First-principles data

At the HSE06 ΔSCF on r2SCAN geometries level, Lu on Hf's site next to interstitial F in monoclinic HfO2 (space group P21/c) (charge -2, atom: O with 2 Hf at 2.00 to 2.08 Å, 1 Lu at 2.22 Å, 1 F at 2.31 Å and 1 O at 2.43 Å, 2.2 Å from the defect) (remark: such values missed their lab check) shows a core-level O 1s binding-energy shift (relative to the same site in the perfect crystal) of -1.11 eV and a core-level O 1s binding-energy shift (relative to the mean over O's sites in the perfect crystal) of -1.37 eV.

According to r2SCAN ΔSCF, an O atom (neighbours Ga at 1.83 Å (which has 4 O), Ga at 1.99 Å (5 O), Zn at 2.05 Å (4 O), Zn at 2.43 Å (5 O)) in amorphous GaZnO_x (Ga/Zn = 1/2) (melt-quench model no. 6, without defects) (remark: not checked against measurements; a learned potential made the glass) has a core-level O 1s binding-energy shift (relative to its element's mean in the defect-free film) of -0.18 eV.

According to LAK ΔSCF on r2SCAN geometries, an O atom (neighbours Zn at 2.10 Å (which has 4 O), In at 2.11 Å (4 O), In at 2.11 Å (6 O), In at 2.32 Å (6 O); 2.59 Å from the defect) at interstitial H (charge -1; as H on metal; nearest metals Zn at 1.9 Å, In at 2.0 Å, Zn at 2.1 Å, Zn at 2.8 Å and In at 3.3 Å) in amorphous In-Zn oxide (In:Zn = 2:1) (remark: not checked against measurements; a learned potential made the glass; usually not the lowest form at this charge; without the cell's charged background, about 0.2 eV higher per unit of positive charge) has a core-level O 1s binding-energy shift (relative to its element's mean in the defect-free film) of -0.38 eV.

According to PBEsol ΔSCF on HSE06 geometries, an O atom (bonded to 1 Si at 1.61 Å, 1 Zr at 2.17 Å and 1 Hf at 2.49 Å; 2.9 Å from the defect's centre; 0.2 Å into the amorphous SiO2 from the interface) at an O vacancy with added Cl (charge 0; spin moment 1 μB; 0.6 Å into the orthorhombic Hf0.5Zr0.5O2 from the interface) in a stack of o-phase Hf₀.₅Zr₀.₅O₂(100) on an amorphous SiO₂ layer (remark: atoms' shifts narrowly missed their lab check; one small model of the interface; the alloy is an ordered stand-in; the mean of any spin-split line) has a core-level O 1s binding-energy shift (relative to the same atom without the defect) of -0.24 eV.